Computed values

| compound | symmetry | functional | remark | mixing energy relative to RbMgBi and KMgBi in the P4/nmm structure [meV per atom] |
|---|---|---|---|---|
| Bi₄Mg₄RbK₃ | No. 107 | PBEsol+D3(BJ) | doubtful: it includes the strain energy of another functional's geometry | 1.849 |